c-BN, Si on the B site, charge -1; DFT (r2SCAN) (remark: such values missed their lab check); nitrogen 1s initial-state chemical shift in binding energy, referenced to the perfect lattice and averaged over the 2 atoms in the lower-valued of 2 distinct sets lying 1.7 Å from the centre of the defect -0.71 eV; initial-state N 1s core-level binding energy shift relative to the pristine crystal for an atom 1.7 Å from the defect center (higher value of 2 inequivalent site types at that distance) -0.38 eV; initial-state N 1s core-level binding energy shift relative to the pristine crystal for an atom 1.8 Å from the defect center -0.38 eV; initial-state N 1s BE shift vs. the perfect crystal (avg. of 2 atoms, 3.9 Å from defect center) -2.38 eV
AlN (aluminum nitride), C on the Al site, charge +1; DFT (r2SCAN) (remark: such values missed their lab check); initial-state N 1s ΔBE referenced to the defect-free host (1 atom, distance to defect center 1.6 Å, algebraic minimum over 2 nonequivalent sites at that distance) 1.69 eV; mean N 1s BE shift vs. defect-free bulk in the initial-state approximation (3 atoms 1.6 Å from the defect centre, higher-valued of 2 groups at this distance) 1.80 eV
GaN (gallium nitride), H–B defect pair (H$_{i}$–B$_{Ga}$), charge +1; DFT (r2SCAN) (remark: such values missed their lab check); initial-state N 1s ΔBE referenced to the defect-free host (1 atom, distance to defect center 1.8 Å, algebraic minimum over 2 nonequivalent sites at that distance) 0.88 eV; mean N 1s BE shift vs. defect-free bulk in the initial-state approximation (2 atoms 1.8 Å from the defect centre, higher-valued of 2 groups at this distance) 0.94 eV; initial-state N 1s core-level binding energy shift relative to the pristine crystal for an atom 1.9 Å from the defect center 0.63 eV; initial-state N 1s core-level binding energy shift relative to the pristine crystal for an atom 3.1 Å from the defect center 0.38 eV
beta-Si3N4 (P63/m), Ga on Si's site, charge -1; DFT (r2SCAN) (remark: such values missed their lab check); initial-state N 1s BE shift vs. the perfect crystal (avg. of 4 atoms, 1.9 Å from defect center) -1.21 eV; initial-state N 1s core-level binding energy shift relative to the pristine crystal for an atom 3.1 Å from the defect center -0.43 eV; initial-state N 1s core-level binding energy shift relative to the pristine crystal for an atom 3.3 Å from the defect center -0.46 eV; initial-state N 1s core-level binding energy shift relative to the pristine crystal for an atom 3.4 Å from the defect center -0.43 eV
sinoite (Si$_2$N$_2$O), vacancy–O defect pair (Vac$_{Si}$–O$_{N}$), charge +1; DFT (r2SCAN) (remark: such values missed their lab check); initial-state N 1s core-level binding energy shift relative to the pristine crystal for an atom 3.3 Å from the defect center 0.97 eV; initial-state O 1s core-level binding energy shift relative to the pristine crystal for an atom 3.3 Å from the defect center 0.55 eV; initial-state O 1s core-level binding energy shift relative to the pristine crystal for an atom 3.6 Å from the defect center 1.04 eV; initial-state O 1s ΔBE referenced to the defect-free host (1 atom, distance to defect center 4.0 Å, algebraic minimum over 2 nonequivalent sites at that distance) 0.40 eV; initial-state O 1s core-level binding energy shift relative to the pristine crystal for an atom 4.0 Å from the defect center (higher value of 2 inequivalent site types at that distance) 0.56 eV; initial-state N 1s core-level binding energy shift relative to the pristine crystal for an atom 4.3 Å from the defect center 0.43 eV